First-principles data

HfC (space group Fm-3m), Re migration by the vacancy mechanism, on Hf's site, paired with a vacancy of Hf by RPBE on r²SCAN geometries (remark: the same calculation in r2SCAN missed its lab check; a lower path may be missing) → activation energy of diffusion at a fixed vacancy concentration 4.05 eV
C1 Ta1 (space group Fm-3m), bismuth diffusing by the vacancy mechanism, on Ta's site, paired with a vacancy of Ta by optB86b-vdW on r²SCAN geometries (remark: the same calculation in r2SCAN missed its lab check; a saddle isn't fully relaxed) → activation energy of diffusion at a fixed vacancy concentration 4.89 eV
NbSi2 (space group P6222), Pd migration by the vacancy mechanism, on Si's site, paired with a vacancy of Si by RPBE on r²SCAN geometries (remark: the same calculation in r2SCAN missed its lab check) → activation energy of diffusion at a fixed vacancy concentration 0.59 eV
TiSi (space group Pnma), Co migration by the vacancy mechanism, on Si's site, paired with a vacancy of Si, axes b < c < a by RPBE on r²SCAN geometries (remark: the same calculation in r2SCAN missed its lab check) → activation energy of diffusion at a fixed vacancy concentration 2.37 eV
ScAl (space group Pm-3m), K migration by the vacancy mechanism, on Sc's site, paired with a vacancy of Sc by DFT-r2SCAN (remark: this method missed its lab check; the whole cell distorts, so it may depend on the cell's size; may not be converged with the cell's size; an upper bound) → activation energy of diffusion at a fixed vacancy concentration 1.74 eV